Calculated properties

At the harmonic transition-state theory on RPBE//rev-vdW-DF2 level, the dissociation of adsorbed SiClF2 into adsorbed SiClF and F on Mo/Si-terminated tetragonal MoSi2(110) shows a log10 of the reverse rate constant in s⁻¹ at 300 °C, per site at unit coverages of 11.9.

At the r2SCAN+rVV10//rev-vdW-DF2 level, adsorbed N2H4 on Mo(110) with preadsorbed CO at 12.5 per nm² (1.12 nm² cell) (remark: the same calculation in rev-vdW-DF2 missed its lab check on clean surfaces) shows a ΔE_ads (negative for stable adsorption) of -2.14 eV and a change in adsorption energy relative to the clean surface (positive = weaker binding) of -0.26 eV.

According to rev-vdW-DF2, an ordered monolayer of the carboxylic acid C13H23F3O2 (R-COOH → RCOO* + ½ H2, R = 12,12,12-trifluorododecyl) on unmodified tungsten (110) (4.72 molecules per nm², 1 per cell) (remark: not checked against measurements; a carboxylate has bent over, and binds through its carbon too) has a per-molecule reaction energy ΔEr (from the uncoated surface and gaseous reactant, ΔEr < 0 favorable) of -3.18 eV and a SAM formation energy per area vs the unfunctionalized surface and gas-phase precursor (favorable when negative) of -15.0 eV/nm².

At the r2SCAN-D4/SMD//B3LYP-D4 level, the aqueous cleavage of the Si-N bond of Si(NH2)2-NH in the ring Si(NH2)2NH(SiH2NH) (a cluster model of silicon nitride) by HF with H3O⁺ (3 further explicit waters, etchant at 1 mol/L, its parts already together, associative path) (remark: this method missed its lab check; the change with temperature is unreliable; ωB97M-V's Si-N barriers are far below those from measured etch rates) shows a log₁₀(k_TST/s⁻¹) per bond (80 °C, [preassociated etchant] = 1 M) of 10.7.

At the PBEsol ΔSCF on r2SCAN+rVV10 geometries level, a C atom (in C4H9O; bonded to 3 H and C; one of 3 alike) of reacted tBuOH (split into C4H9O (on Si) and H (on Ge)) on Si0.5Ge0.5(100)-(2×1), with one H on each dimer atom (coverage 0.82 per nm²) (remark: not checked against measurements; one random arrangement of the alloy; other products may be lower) shows a core-level C 1s binding-energy shift (relative to C bonded to 3 H and C in gaseous tBuOH) of -1.04 eV.

According to r2SCAN ΔSCF on r2SCAN+rVV10 geometries, a surface O atom (bonded to H and Ge, and to In of the adsorbate; 1.1 Å below the adsorbate-free surface's top heavy atom) beside reacted InMe3 (split into C2H6In (on O) and CH3 (on Ge)) on Ge(100)-(2×1), with one OH and one H on each dimer, and every OH on the same side of the row (coverage 0.78 per nm²) (remark: its lab check passed, but had no case like this; other products may be lower) has a BE(O 1s) relative to E_vac of the surface prior to adsorption (single-line experimental calibration) of 535.60 eV.

According to HSE06 on r2SCAN geometries, a Zn atom (bonded to 4 O; 3.71 Å from the defect) at interstitial H (charge -1; as H on metal; nearest metals Zn at 1.7 Å, Zn at 1.7 Å, Zn at 1.7 Å, Zn at 3.3 Å and Zn at 3.4 Å) in amorphous In-Zn oxide (In:Zn = 1:5) (remark: such values missed their lab check; a learned potential made the glass; usually not the lowest form at this charge) has a zinc-67 quadrupolar coupling C_Q of -16.5 MHz.

According to DD-PBE0 on HSE06 geometries, a nearest-neighbor Sr(Zr)–Nb(Zr) pair in monoclinic ZrO2 (charge 0, spin 1/2, about C1 symmetry, nucleus: Zr with 7 O at 1.98 to 2.49 Å, 2.1 Å from the atom with the most spin) (remark: this charge is never the stable one; the isotropic part is numerically unsure by about 3 MHz; the isotropic part lacks core polarization) has a ⁹¹Zr Fermi contact term A_iso of 14.8 MHz.

According to HSE06 hybrid DFT, a nearest-neighbor H(i)–Al(Si) pair in α-quartz SiO2 (P3221) (net spin 0 μB at charge 0 and 1 μB at charge -1) (remark: one charge is never the lowest (negative U); from an extrapolated curve; such values missed their lab check) has a reorganisation energy λ for q = -1, starting at the q = 0 equilibrium geometry of 3.27 eV.

At the r2SCAN + harmonic transition-state theory level, a C dangling bond (backed by three Si) near the interface of SiO2 on the polar faces of 4H-SiC (model 2) (0.8 Å into the 4H-SiC from interface 2, the C face, (000-1), of 4H-SiC against SiO2, total charge 0, reaction: C• + H2 → C-H + H) (remark: one path at one site in one model; only H's modes are counted; no tunnelling; the same calculation in HSE06 missed its lab check) shows a reverse H/D kinetic isotope effect at 125 °C of 1.9 and a reverse H/D kinetic isotope effect at 400 °C of 1.7.

According to binary-encounter-Bethe (BEB) theory on G0W0 levels//ωB97X-D3(BJ), gaseous WOF4(OMe2) (name: (dimethyl ether)tetrafluorooxotungsten) (remark: not checked against measurements) has a 12 eV total electron ionisation (EI) cross-section of 0.00350 Å², a 15 eV total electron ionisation (EI) cross-section of 0.448 Å², a 20 eV total electron ionisation (EI) cross-section of 3.34 Å², a 30 eV total electron ionisation (EI) cross-section of 8.86 Å², a 50 eV total electron ionisation (EI) cross-section of 14.5 Å² and a 70 eV total electron ionisation (EI) cross-section of 16.7 Å².

At the PBEsol on rescaled r2SCAN geometries level, a substrate-free layer, 1.06 nm thick, parallel to the (01-12) plane of Pt2Al3 (P-3m1) (15 atomic layers, 300 K, current along [2-1-10]) (remark: not checked against measurements) shows a Sharvin conductance per unit width of 6.56 G₀/nm, a ballistic conductance per unit area of 0.482 ×10¹⁵ S/m², a ballistic conductance per unit area relative to bulk of 0.992 and a conductivity relative to bulk at the same constant relaxation time of 0.753.

At the PBEsol on HSE06 geometries level, a nearest-neighbor Fe(Ga)–Cl(O) pair in beta-Ga2O3 (C2/m) (charge +1, spin 5/2, on the O site with 3 Ga at a mean 1.91 Å and the Ga site with 6 O at a mean 2.00 Å, about C1 symmetry, nucleus: O with 2 Ga at 1.84 to 1.95 Å and 1 Fe at 1.95 Å, 1.95 Å from the atom with the most spin) shows a Fermi contact hyperfine coupling a_iso of ¹⁷O of -14.7 MHz, an anisotropic ¹⁷O hyperfine coupling constant b (A∥ = a + 2b) of -2.28 MHz, a ¹⁷O CQ of 4.09 MHz and a Voronoi atomic spin population ρ of 0.190 electrons.

At the TASK level, N-on-O substitution close to the Al2O3/Al0.25Ga0.75N(0001) heterointerface (2.9 Å into the amorphous Al2O3 from interface 2, the N face, (000-1), of Al0.25Ga0.75N against Al2O3, at a site bonded to 3 Al) (remark: one site in one model; one charge is only metastable; its depth differs with its charge; the same calculation in HSE06 missed its lab check) shows an Et − Ev (+1/0), Al0.25Ga0.75N of -0.46 eV.

At the B3LYP-D4/C-PCM level, neutral hydrolysis of the Si–C bond of the SiC or SiCO model cluster SiF3-CH2Si(OH)3 in water (3 further explicit waters, in pure water, associative path) (remark: this method missed its lab check) shows a Gibbs free energy rise ΔG (25 °C, between the two barrier-defining points of ωB97M-V) of 161.4 kJ/mol.

According to CCSD(T)//ωB97X-D3(BJ), the gas-phase ligand redistribution reaction SiH2(CH2CH3)(N(CH3)2) + Zn(C2H5)2 → SiH(CH2CH3)2(N(CH3)2) + ZnH(C2H5) (remark: not checked against measurements) has a ΔH of reaction at 298 K of -20.8 kJ/mol.